DFT results

[r2SCAN+SOC] HfTa5C6 [P4/mmm], B substituting for C (site 3 of 4), 1 in 24: DOS near EF (about ±0.4 eV) = 0.283 states/eV per atom
[r²SCAN] NaLiMnBr4 [I-4] (remark: doubtful: two programs disagree under PBEsol): hole effective mass mh* harmonically averaged over directions = 2.302 m₀
[PET-OMAD-S (machine-learned potential)] intermetallic La2Pt2Mg [P4/mbm, #127]: cell volume per atom = 24.2 Å³ per atom
[HSEsol] HfIrIn [P-62m], (10-10) surface, 8.8 Å film: computed bandgap = 0.00 eV
[GGA-PBEsol] NaNiO2 (sodium nickelate) [P2_1/c, #14], (0 1 0) surface plane, 9.0 Å thick layer: ionisation energy = 3.71 eV
[HSE06] Ga3AlN3P [Pm, #6], gallium-site zinc (site 1 of 3), 1 in every 12 substituted: computed largest energy gap near the Fermi level = 0.407 eV, computed occupied-unoccupied gap = 0.000 eV
[GGA-PBEsol] intermetallic Fe2CoPt2Ni3 [P4mm, #99], neutral iron vacancy (next to 8 Ni and 4 Pt), 32-atom cell, chemical potentials of the pure elements: formation energy E_f = 1.76 eV
[HSE06] tantalum boride (Ta3B2) [P4/mbm, #127], tantalum-site antimony (12-fold site), 1 in every 18 substituted: substitution energy = 3.16 eV
[HISS] KNCO(11-20) [R3m, #160], 8.3 Å thick layer: computed Eg (direct) = 6.234 eV
[HISS] Pt4SSe6Te [Cm, #8] (remark: doubtful): DOS near EF (about ±0.4 eV) = 0.088 states/eV per atom
[HSE06] Rb2LiCdF6 [Fm-3m], Mg substituting for Li, 1 in 4: substitution energy = -6.55 eV
[OFR2] intermetallic TaNi7 [P-6m2, #187], nickel-site palladium (site 1 of 3), 1 in every 21 substituted: DOS near EF (about ±0.4 eV) = 1.413 states/eV per atom
[rVV10] As (arsenic) [P-3m1, #164], sheet, 4 monolayers: DOS near EF (about ±0.2 eV) = 0.132 states/eV per atom
[HSE06] Pd5Se4 [P21/c], (010) surface, 9.2 Å film: E_vac − EF = 5.08 eV
[PET-MAD-S 1.6 (machine-learned potential)] intermetallic HfPdGa2 [Pnma, #62]: cell volume per atom = 16.3 Å³ per atom
[r2SCAN+D3(BJ)] HfSn3S5Se3 [Pm, #6]: length of lattice vector a = 8.820 Å, b-axis lattice constant = 3.713 Å, lattice parameter c = 8.918 Å
[LDA] Sn3Ge8Si3 [Cm], In substituting for Ge (site 5 of 8), 1 in 16: DOS near EF (about ±0.4 eV) = 0.147 states/eV per atom
[SOGGA] calcium lead telluride (CaPb2Te3) [P-3m1, #164], (10-10) surface plane, 11.8 Å thick layer: computed Eg (direct) = 0.794 eV
[HSE06] Mg5Sc4 [I4/mmm]: DOS near EF (about ±0.4 eV) = 0.657 states/eV per atom, GH = 20.27 GPa, VRH-averaged elastic modulus E = 53.16 GPa, elastic constant C11 = 98.57 GPa, elastic constant C12 = 9.30 GPa, elastic constant C13 = 29.90 GPa
[GGA-PBEsol] Ba4PdCuZn2 [P-6m2], (11-20) surface, 11.2 Å film: E_vac − EF = 2.64 eV
[r²SCAN] intermetallic FePt2Ni [P4/mmm, #123]: length of lattice vector a = 3.857 Å, lattice parameter c = 3.637 Å; vs experiment: a = 3.871, c = 3.635 Å (ferronickelplatinum)
[r²SCAN] intermetallic AuSnBi [F-43m, #216], neutral bismuth-on-gold antisite defect, 24 atoms per supercell: DOS near EF (about ±0.4 eV) = 0.350 states/eV per atom
[WC+SOC] intermetallic Sr3Rh4Zn2, (001) film, roughly 8 angstroms thick, using the ordered phase's crystallographic axes: DOS near EF (about ±0.2 eV) = 1.022 states/eV per atom
[GGA-PBEsol] intermetallic LaNi2Al5 [Immm, #71]: formation energy per atom = -0.61 eV per atom